Computed values

| formula | system | functional | remark | mixing energy relative to isostructural Hf3SeS5 and Zr3SeS5 sheets [meV per atom] |
|---|---|---|---|---|
| Hf2ZrSeS5 | 2D sheet | r²SCAN | doubtful: it includes the strain energy of another functional's geometry | 0.446 |